First-principles data

compound  space group  system  theory  remark  result  experiment
FePtGa2  P4/mmm, tetragonal  -  PBEsol  doubtful  density of states within about 0.2 eV of the Fermi level 0.309 states/eV per atom; Young's modulus (Hill average) 151.8 GPa  -
zinc-blende SiGe  F-43m  (110) surface, 11.9 Å film, hydrogen-capped  PW91  -  ionization energy 4.6 eV  -
PbCdHgZn3Se6  Cm, monoclinic  -  PBE  doubtful  hole mass (harmonic mean over directions) 1.252 m_e  -
AlN  -  slab cut parallel to the (11-20) plane, thickness ≈ 11 Å, In substituted for the outermost Al  HSE06@PBE  -  electron affinity 3.7 eV  -
BaH2  Pnma  (001) surface, 15.5 Å film  PBEsol  -  theoretical smallest direct gap 2.691 eV  -
ordered InP0.5Sb0.5  R3m, rhombohedral  -  PBEsol  -  energy of formation -0.1 eV/atom  -
Ga2Al3As4Sb  R3m, rhombohedral  (11-20) facet, film thickness 4.1 Å  PET-OMAD-S (machine-learned potential)  -  surface energy 0.6 J/m2  -
MoSSe  P-3m1  sheet, 2 layers  PBE+D3(BJ)  -  electron affinity 3.7 eV  -
Al2Se3  R3  neutral Al vacancy (3-fold site), 30-atom cell  LDA  doubtful  net spin moment of the cell 0.000 μB; largest spin moment on one atom 0.000 μB  -
V2TaNbO8  Pm, monoclinic  -  SevenNet-l3i5 (machine-learned potential)  -  bulk modulus 163 GPa  -
ordered PbTe0.5S0.5  R-3m, rhombohedral  (11-20) facet, film thickness 8.9 Å  LDA  -  electron affinity 3.9 eV  -
ordered Hf0.5Zr0.5N  Pmmn, orthorhombic  -  PBE  -  density of states within about 0.2 eV of the Fermi level 0.262 states/eV per atom  -
ScIn4GaN6  P3m1, trigonal  Ge dopant on an In site (Ge_In) (site 2 of 4), substitution level 1/12  LDA  -  substitution energy -0.4 eV  -
In4AlP4Sb  I-4, tetragonal  (100) facet, film thickness 14.0 Å  PBEsol  -  ionization energy 4.6 eV  -
ordered GaTe0.5Se0.5  P3m1, trigonal  -  PBE+D3(BJ)  -  lowest optical phonon at the zone centre (negative if imaginary) 20.22 cm⁻¹  -
Al3InSb2As2  Cmm2  -  revPBE  doubtful: it includes the strain energy of another functional's geometry  energy of mixing from Al3InSb4 and Al3InAs4 in the P-43m structure 30.54 meV/atom  -
AgCuSn  I4/mmm, tetragonal  (100) facet, film thickness 6.2 Å  PBEsol  doubtful: the cells may differ in a second way, such as a distortion that only some of them made, so their differences needn't come from the stated change  density of states within about 0.2 eV of the Fermi level 0.415 states/eV per atom  -
α-B  R-3m, rhombohedral  (0001) facet, film thickness 8.3 Å  LDA  -  work function 5.0 eV  B (amorphous): work function 4.45 eV
Nb3Cr3Ga2  R32, rhombohedral  -  vdW-DF  doubtful: it includes the strain energy of another functional's geometry  energy of mixing from Cr3Ga and Nb3Ga in the Pm-3n structure 58.62 meV/atom  -
MoNi  P4/nmm, tetragonal  (001) facet, film thickness 10.9 Å  PBEsol  -  density of states within about 0.2 eV of the Fermi level 1.591 states/eV per atom  -
ordered SrSe0.25S0.75  Pm-3m, cubic  -  PET-OMat-S+D3(BJ) (machine-learned potential)  -  bulk modulus 51 GPa  -
ScHgGaO4  R3m, rhombohedral  -  PBEsol  -  lattice constant a 3.328 Å; lattice constant c 27.29 Å; density 7.216 g/cm³; mean distance to the nearest neighbour 2.005 Å; shortest distance between two atoms 1.888 Å  -
BaCo2As2  I4/mmm  (101) surface, 11.1 Å film  r2SCAN  doubtful  density of states within about 0.2 eV of the Fermi level 0.547 states/eV per atom; spin polarisation near the Fermi level -4.58 %; largest spin moment on one atom 1.231 μB  -
Ti2MoAl  Fm-3m, cubic  (110) facet, film thickness 8.9 Å  LDA  -  density of states within about 0.2 eV of the Fermi level 1.031 states/eV per atom  -